Calculated properties

* cubic scandium(III) nitride, (001) biaxial strain, ε = -2%: PET-OMat-S (machine-learned potential) E_strained − E_unstrained 13.16 meV per atom, avg. in-plane stress (+ = tension) -9.582 GPa
* ordered Hf0.5Ti0.5O2 (C2/m), +3% [010] uniaxial strain: PET-OMAD-S (machine-learned potential) E_strained − E_unstrained 8.184 meV per atom, stress along the uniaxial loading direction (positive for tension) 6.824 GPa